{"formula": "Sc2Cu2S5", "sg": "P42/m", "xc": "DFT-r2SCAN", "lowest optical phonon at the zone centre (negative if imaginary) [cm⁻¹]": -79.54}
{"formula": "Cu4Ru2NiAl9", "sg": "P4mm, tetragonal", "xc": "vdW-DF-C09", "density of states within about 0.4 eV of the Fermi level [states/eV per atom]": 0.283}
{"formula": "ordered Sr2.5Ca0.5Cd2", "sg": "P4/mmm, tetragonal", "case": "+2% isotropic strain within the (001) plane", "xc": "DFT-PBEsol", "density of states within about 0.2 eV of the Fermi level [states/eV per atom]": 0.820, "energy relative to the unstrained cell [meV/atom]": 3.512, "mean in-plane stress, positive in tension [GPa]": 0.854}
{"formula": "Zr2PtNiSi4", "sg": "Pm, monoclinic", "xc": "TPSS", "density of states within about 0.2 eV of the Fermi level [states/eV per atom]": 0.544}
{"formula": "Nb2Ni3Co", "sg": "R-3m, rhombohedral", "xc": "MACE-MPA-0 (machine-learned potential)", "lowest optical phonon at the zone centre (negative if imaginary) [cm⁻¹]": 24.91}
{"formula": "TaTiCo4Al2", "sg": "P4/mmm, tetragonal", "xc": "SevenNet-l3i5 (machine-learned potential)", "remark": "without LO-TO splitting", "highest zone-center phonon [cm⁻¹]": 278}
{"formula": "GeAs2S2Te2", "sg": "Pmm2, orthorhombic", "case": "at 0.5 GPa", "xc": "DFT-r2SCAN", "lattice constant a [Å]": 5.517, "lattice constant b [Å]": 5.637, "lattice constant c [Å]": 11.37, "density [g/cm³]": 5.088, "mean distance to the nearest neighbour [Å]": 2.449, "mean distance from the As site to its first shell of neighbours [Å]": 2.797}
{"formula": "GaSnO3", "sg": "P-31m, trigonal", "case": "constrained to the AlSnO3 lattice", "xc": "r2SCAN+D3(BJ)", "hole mass (harmonic mean over directions) [m_e]": 0.818}
{"formula": "KNaCdSnS4", "sg": "I-4, tetragonal", "case": "shear strain of +0.75% between the [100] and [001] directions", "xc": "DFT (LDA)", "calculated band gap [eV]": 1.80}
{"formula": "BaCaSbH", "sg": "P63mc, hexagonal", "xc": "optB88-vdW", "elastic constant C33 [GPa]": 33.62, "elastic constant C44 [GPa]": 19.22, "Poisson's ratio (Hill average)": 0.289, "longitudinal speed of sound in a polycrystal [km/s]": 3.512, "transverse speed of sound in a polycrystal [km/s]": 1.912, "elastic Debye temperature [K]": 199.1}
{"formula": "VNiGe", "sg": "P4/nmm, tetragonal", "xc": "MACE-MPA-0 (machine-learned potential)", "remark": "without LO-TO splitting", "highest zone-center phonon [cm⁻¹]": 281}
{"formula": "Pd3Co5", "sg": "Pmm2, orthorhombic", "xc": "BEEF-vdW", "magnetic moment [μB per atom]": 1.25}